Q: What does r²SCAN give for tetragonal Bi1 Ca4 I1 S1 Se1 in I-4m2, tetragonal (remark: doubtful: the cell and its end members may not have kept one structure)?
A: The mixing energy relative to Ca4BiSe2I and Ca4BiS2I in the I4/mmm structure is -1.829 meV/atom.